First-principles data

compound & space group & case & measured & theory & result \\
\hline
CdS & P4/nmm & - & CdS (P63mc): cohesive energy 538 kJ/mol (heats of formation); CdS (hexagonal, P63mc): density 4.82 g/cm³ (298 K) & r2SCAN+rVV10 & volumetric mass density 5.54 g/cm³; signed distance to the hull of all other phases (positive above) 182 meV per atom; cohesive energy (E_coh) 2.81 eV/atom \\
HfWC₂ & P6₃/mmc & - & - & r2SCAN meta-GGA & volumetric mass density 14.21 g/cm³; signed distance to the hull of all other phases (positive above) 62 meV per atom; cohesive energy (E_coh) 7.96 eV/atom; N(EF) 0.09 per eV per atom \\
Zr₈In & I4/mmm & - & - & r2SCAN meta-GGA & volumetric mass density 6.77 g/cm³; signed distance to the hull of all other phases (positive above) 37 meV per atom; cohesive energy (E_coh) 5.42 eV/atom; N(EF) 0.96 per eV per atom \\
Ru₃IrHTe₈ & P1̄ & no spin & - & r2SCAN meta-GGA & volumetric mass density 9.19 g/cm³; cohesive energy (E_coh) 3.80 eV/atom; N(EF) 0.222 per eV per atom \\
C6H8O2N2S & P-1 & - & - & r2SCAN+rVV10 & volumetric mass density 1.59 g/cm³; signed distance to the hull of all other phases (positive above) 165 meV per atom; cohesive energy (E_coh) 4.69 eV/atom \\
Cu₃ZnScTe₄ & P4̄3m & - & - & r2SCAN+rVV10 & volumetric mass density 5.96 g/cm³; signed distance to the hull of all other phases (positive above) 113 meV per atom; cohesive energy (E_coh) 3.56 eV/atom \\
HfFeSi & Pnma & no spin & - & r2SCAN meta-GGA & volumetric mass density 10.17 g/cm³; cohesive energy (E_coh) 5.89 eV/atom; N(EF) 0.244 per eV per atom \\
Ru₂B₃ & P6₃/mmc & - & density 8.32 g/cm³ (hexagonal, theoretical density from lattice) & r2SCAN meta-GGA & volumetric mass density 8.33 g/cm³; signed distance to the hull of all other phases (positive above) -28 meV per atom; cohesive energy (E_coh) 6.59 eV/atom; N(EF) 0.19 per eV per atom \\
Ti₂ZnBi₃ & P4̄m2 & - & - & r2SCAN meta-GGA & volumetric mass density 9.80 g/cm³; signed distance to the hull of all other phases (positive above) 99 meV per atom; cohesive energy (E_coh) 3.04 eV/atom; N(EF) 0.52 per eV per atom \\
W₂Al & P4/nmm & - & - & r2SCAN meta-GGA & volumetric mass density 14.11 g/cm³; signed distance to the hull of all other phases (positive above) 40 meV per atom; cohesive energy (E_coh) 6.57 eV/atom; N(EF) 0.51 per eV per atom \\
CrMoO₃ & R3̄ & - & - & r2SCAN+U & volumetric mass density 6.02 g/cm³; signed distance to the hull of all other phases (positive above) 2 meV per atom \\
Cs₄WAs₂Se₂ & Ccc2 & - & - & r2SCAN meta-GGA & volumetric mass density 4.44 g/cm³; cohesive energy (E_coh) 3.22 eV/atom \\
Y13HfGe7Se7 & R3 & - & - & HSE06 hybrid DFT & volumetric mass density 5.79 g/cm³; signed distance to the hull of all other phases (positive above) 39 meV per atom \\
CaPd₂Ga₂ & I4/mmm & - & - & DFT (PBEsol) & volumetric mass density 7.15 g/cm³; signed distance to the hull of all other phases (positive above) 30 meV per atom; N(EF) 0.46 per eV per atom \\
Ag3F2 & Im-3m & - & - & r2SCAN+rVV10 & volumetric mass density 7.35 g/cm³; signed distance to the hull of all other phases (positive above) 310 meV per atom; cohesive energy (E_coh) 2.93 eV/atom; N(EF) 0.17 per eV per atom \\
OsIrSiP₃ & Pm & - & - & r2SCAN meta-GGA & volumetric mass density 9.28 g/cm³; signed distance to the hull of all other phases (positive above) 105 meV per atom; cohesive energy (E_coh) 5.59 eV/atom \\